Computed values

compound  symmetry  system  method  remark  result
ScHfAg  Pnma  -  HISS  -  computed energy gap 0.00 eV
CaSnZnCdO4  Pm  -  DFT (PBEsol)  -  E_form -1.66 eV atom⁻¹
calcium metaborate (CaB₂O₄)  P1, #1  -  hybrid DFT (HSE06)  -  computed largest Eg near the Fermi energy 7.600 eV; computed highest occupied to lowest unoccupied eigenvalue gap 7.600 eV
K₃Ta₂NbO₉  Cmmm, #65  neutral F interstitial, 30 atoms per supercell  DFT (PBEsol)  -  net spin magnetisation per cell 1 μ_B; highest spin moment of any atom 0.579 μ_B
Au₃Ag₂In₃  C2/m, #12  substitutional Pb impurity at the In site (next to 4 Ag and 6 Au), substituted fraction x = 1/9  MS-B86bl  -  density of electronic states g(E) within roughly 0.4 eV on either side of the Fermi level 0.299 states/eV per atom
ZnMoO4  P2/c  (001) surface, 7.3 Å film  DFT (PBEsol)  -  CBM depth below vacuum 5.31 eV
MgCdZnS₃  P6₃mc, #186  (101̄0) face, film thickness 3.4 Å  hybrid DFT (HSE06)  -  computed energy gap 2.37 eV
Sc₂Hf₂BiAs  Imma, #74  -  PET-OMAD-S (machine-learned potential)  -  E_form -0.66 eV atom⁻¹
WSTe  Pm, #6  -  rVV10  -  electron effective mass m* 0.57 m_0
CsPbBiCl6  P312  (11-20) surface, 14.6 Å film  hybrid DFT (HSE06)  -  nearest-neighbor distance averaged over all atoms 2.743 Å; extent of the slab's atomic coordinates along the surface normal 13.59 Å; shortest nearest-neighbor distance 2.444 Å
wurtzite MgTe  P63mc  Li substituting for Mg, 12.5% Li  DFT (PBEsol)  -  lattice parameter along the a axis 4.494 Å; cell parameter along the c axis 7.540 Å; average nearest-neighbor distance at the 4-coordinate dopant site 2.728 Å; relative change in volume per atom -1.438 %
manganese diantimonide (MnSb₂)  Pa3̄, #205  (111) face, film thickness 11.2 Å  DFT (PBEsol)  -  nearest-neighbor distance averaged over all atoms 2.693 Å; extent of the slab's atomic coordinates along the surface normal 9.619 Å; shortest nearest-neighbor distance 2.660 Å
AgTlSn₂Cl₆  P1, #1  substitutional Pb impurity at the Sn site (3-fold site), substituted fraction x = 1/6  MACE-MPA-0 (machine-learned potential)  -  substitution energy E_sub -0.30 eV
Sc₂Co₆B  Fm3̄m, #225  neutral Co-on-B antisite, relative to the pure elements, supercell of 36 atoms  SevenNet-l3i5 (machine-learned potential)  -  ΔEf 1.96 eV
Zr₂PdAu₃  P4mm, #99  substitutional Li impurity at the Pd site, substituted fraction x = 1/4  r²SCAN+rVV10  -  substitution energy E_sub 1.41 eV
niobium diselenide (NbSe₂)  P6₃/mmc, #194  substitutional S impurity at the Se site (site 2 of 2), substituted fraction x = 1/32  r²SCAN+D3(BJ)  doubtful: the cells may differ in a second way, such as a distortion that only some of them made, so their differences needn't come from the stated change  substitution energy E_sub -0.63 eV